Al5PAs4 [I-4], -3% biaxial strain in the (001) plane by PBEsol => E(ε) − E(0) 15.02 meV per atom, average in-plane normal stress (+ tensile, − compressive) -3.666 GPa
trigonal ScLuO$_{3}$ [P3m1] by PBE => directionally averaged hole effective mass (harmonic mean) 0.805 m₀
rhombohedral ScGa$_{2}$Al$_{2}$N$_{5}$ [R3m], under 2.5 GPa by PBEsol => volume 11.4 A^3/atom
trigonal C$_{2}$Si [P3m1] by r²SCAN (remark: without LO-TO splitting) => highest-frequency Γ mode without LO–TO splitting 1131 cm-1
cubic BaSrHfPbO$_{6}$ [F$\bar{4}$3m] by PBEsol (remark: without LO-TO splitting) => highest-frequency Γ mode without LO–TO splitting 786 cm-1
monoclinic Ti$_{3}$GeO$_{8}$ [P2/m] by HSE06 => calculated band gap E$_{g}$ 3.14 eV
cubic antiperovskite Ca$_{3}$NBi by PBEsol => directionally averaged hole effective mass (harmonic mean) 0.113 m₀
rock salt SnS [Fm$\bar{3}$m] by LDA => longitudinal sound velocity v$_{l}$ (polycrystalline) 4.539 km/s, transverse elastic wave velocity in the polycrystal 2.556 km/s, elastic Debye temperature θ$_{D}$ 297.8 K [experiment: SnS (Pnma): longitudinal speed of sound 3715 m/s (ultrasonic pulse echo), transverse speed of sound 1701 m/s (ultrasonic pulse echo); SnS (phase not stated): Debye temperature 270 K (80 K)]
Bi2S3, sheet, +6% uniaxial strain along a shortest lattice vector by LDA => E$_{vac}$ − E$_{CBM}$ 5.87 eV
cubic LiIrAl$_{2}$ [Fm$\bar{3}$m] by MACE-MPA-0 (machine-learned potential) => ΔH$_{f}$ -0.74 eV/atom
39R-SiC, ε = +2.25% along [0001], all other strain components zero by PBEsol => calculated band gap E$_{g}$ 1.66 eV [experiment: unstrained SiC (phase not stated): band gap 3.23 eV (one of several polytypes)]
rock salt TiC, +1.5% biaxial strain parallel to (001) by GFN1-xTB (tight binding) => lowest zone-centre optic mode frequency (negative when imaginary) 333.4 cm-1
orthorhombic Hf$_{2}$TaTiN$_{4}$ [Cmmm] by PBE => density of electronic states g(E) within roughly 0.2 eV on either side of the Fermi level 0.415 states/eV per atom
Cs6OCl4 [R-3c], on the lattice of Cs6OBr4 by rev-vdW-DF2 => calculated minimum direct energy gap 1.940 eV
monoclinic Rb$_{3}$FeAs$_{2}$O$_{8}$ [C2/m] by r²SCAN => largest local magnetic moment (spin contribution) 4.180 μB
Cd3SeTe2 [P3m1], -3.6% uniaxial strain along [0001] by bond-order (force field) => E(ε) − E(0) 6.248 meV per atom, σ (uniaxial, tension positive) -1.653 GPa